Compound; System; Method; Remark; Result
technetium–lutetium neutral-atom pair in isolation; lowest electronic state found, the interaction energy over the bare nuclei's repulsion; scalar-relativistic r2SCAN; "not checked against measurements; r2SCAN's free Tc atom has a configuration that isn't the lowest in CCSD(T)"; "interatomic screening function at 1.1 Å separation 0.00304; interatomic screening function at 1.2 Å separation 0.00197; interatomic screening function at 1.3 Å separation 0.00126; interatomic screening function at 1.4 Å separation 0.000775; interatomic screening function at 1.5 Å separation 0.000451; interatomic screening function at 1.6 Å separation 0.000241"
an isolated pair of neutral Sc and Fe atoms; lowest electronic state found, the interaction energy over the bare nuclei's repulsion; scalar-relativistic r2SCAN; not checked against measurements; "interatomic screening function at 0.5 Å separation 0.0650; interatomic screening function at 0.6 Å separation 0.0404; interatomic screening function at 0.7 Å separation 0.0250; interatomic screening function at 0.8 Å separation 0.0158; interatomic screening function at 0.9 Å separation 0.0102; interatomic screening function at 1 Å separation 0.00654"